Task: estimate the HSE06 result for a Se atom occupying an As lattice site in As2BaSr2 (space group P-3m1).
Answer: E(+/0) - E_VBM 1.98 eV and E_CBM - E(+/0) 0.04 eV